Crystal & Symmetry & Theory & Result \\
\hline
In$_2$CaSrBr$_6$ & No. 146 & r2SCAN+rVV10 & formation energy -1.66 eV/atom \\
Nb3WS6 & P6322 & HSE & sizes of the largest moments within atomic spheres (W) 0.54 μB \\